Zn2SSe [P-4m2], +2.4% biaxial strain in the (001) plane by Stillinger-Weber (force field) → atomic volume 21.8 Å³/atom
GaAl2P2As [P3m1], at 1.5 GPa by GFN1-xTB (tight binding) → atomic volume 21.4 Å³/atom
Ti5Pd [Cmmm] by HSE03 → atomic volume 16.4 Å³/atom
Li4AgCl5 [R3m] by DFT-r2SCAN → atomic volume 21.6 Å³/atom